the reaction TaF2* → TaF* + F* on N-terminated ε-TaN(10-11) was studied in RPBE//rev-vdW-DF2, where its energy barrier for the surface reaction from the adsorbed initial state equals 0.59 eV.
the reaction cyclo[C(CHC)CH(O)CCHCHCH]* → cyclo[C(CHC)CCHCHCCH(O)]* + H* on Ru(10-15) was studied in optB88-vdW//rev-vdW-DF2 (remark: the same calculation in rev-vdW-DF2 missed its lab check), where its energy barrier for the surface reaction from the adsorbed initial state equals 0.81 eV.
TiCl2* → TiCl* + Cl* on Si-terminated TiSi(210) (b < c < a) was studied in rev-vdW-DF2 (remark: this method missed its lab check), where its energy barrier for the surface reaction from the adsorbed initial state equals 1.14 eV.
Within optB88-vdW//rev-vdW-DF2, CHCHCCC* → CHCHC* + C2* on Ni/Si-terminated NiSi(111) (remark: the same calculation in rev-vdW-DF2 missed its lab check; the surface itself rearranges) is found to have an energy barrier for the surface reaction from the adsorbed initial state of 1.73 eV.
the reaction Ni(cyclo[CCHCHCHCH])(NO)* → Ni(NO)* + cyclo[CCHCHCHCH]* on Al/Ni-terminated NiAl(110) was studied in rev-vdW-DF2 (remark: this method missed its lab check; the barrier may be too low, as DFT didn't follow the whole path; DFT didn't follow the whole path), where its energy barrier for the surface reaction from the adsorbed initial state equals 1.56 eV.
the surface reaction Mo(NH)(CO)(ads) → Mo(NH)(ads) + CO(ads) on Mo/N-terminated β-Mo2N(001) was studied in rev-vdW-DF2 (remark: this method missed its lab check; an earlier saddle may be higher), where its energy barrier for the surface reaction from the adsorbed initial state equals 0.62 eV.
Within r2SCAN+rVV10//rev-vdW-DF2, the reaction Mo((CH3)3CN)Cl* → Mo((CH3)3CN)* + Cl* on Mo(110) (remark: the same calculation in rev-vdW-DF2 missed its lab check) is found to have an energy barrier for the surface reaction from the adsorbed initial state of 0.37 eV.
Within RPBE//rev-vdW-DF2, the reaction SiH2Cl2* → SiHCl2* + H* on Si-terminated tetragonal WSi2(112) (remark: the reactant is unbound in this method, so this means little) is found to have an energy barrier for the surface reaction from the adsorbed initial state of 0.31 eV.
Al(Me-amd)I2(a) → AlI2(a) + Me-amd(a) over IrAl(110) with Al/Ir termination (Me-amd: N,N'-dimethylacetamidinate) was studied in r2SCAN+rVV10//rev-vdW-DF2 (remark: the same calculation in rev-vdW-DF2 missed its lab check; an adsorbate has partly split), where its energy barrier for the surface reaction from the adsorbed initial state equals 0.35 eV.
Within rev-vdW-DF2, SiF2* dissociation into SiF* and F* on the Si-terminated C49-TiSi2(021) surface (a < c < b) (remark: this method missed its lab check) is found to have an energy barrier for the surface reaction from the adsorbed initial state of 0.76 eV and an apparent activation barrier, referenced to the gas-phase reactant of -1.15 eV.
the conversion of Ru(CH2C(CH)CH2) to Ru plus CH2C(CH)CH2 (all adsorbed) on a RuAl(100) slab terminated by Al atoms was studied in optB88-vdW//rev-vdW-DF2 (remark: the same calculation in rev-vdW-DF2 missed its lab check), where its energy barrier for the surface reaction from the adsorbed initial state equals 0.74 eV.
the dissociation of CH3Cl* into CH3* and Cl* on Si-terminated hexagonal MoSi2(10-11) was studied in r2SCAN+rVV10//rev-vdW-DF2 (remark: the same calculation in rev-vdW-DF2 missed its lab check), where its energy barrier for the surface reaction from the adsorbed initial state equals 1.04 eV and its apparent activation barrier, referenced to the gas-phase reactant equals 0.67 eV.
Within rev-vdW-DF2, the reaction SiH2OC(CH3)(CHC(CH3)(O))* → SiHOC(CH3)(CHC(CH3)(O))* + H* on Co(0001) (remark: this method missed its lab check; the barrier may be far too high, as the path may not begin at the reactant's lowest pose) is found to have an energy barrier for the surface reaction from the adsorbed initial state of 0.33 eV.
AlHCl2* dissociation to AlCl2* + H* at the (111) surface of iridium was studied in rev-vdW-DF2 (remark: this method missed its lab check; a bond is so stretched that an adsorbate may be little more than its pieces), where its energy barrier for the surface reaction from the adsorbed initial state equals 0.17 eV.
Al(Me-amd)I2(a) → AlI2(a) + Me-amd(a) over Al3Sc(111) with Al/Sc termination (Me-amd: N,N'-dimethylacetamidinate) was studied in RPBE//rev-vdW-DF2 (remark: an adsorbate has partly split; DFT didn't follow the whole path), where its energy barrier for the surface reaction from the adsorbed initial state equals 1.14 eV.
Within RPBE//rev-vdW-DF2, SiBr3CH3* dissociation to SiBr2CH3* + Br* at the (110) surface of tungsten (remark: the reactant is unbound in this method, so this means little) is found to have an energy barrier for the surface reaction from the adsorbed initial state of 0.11 eV.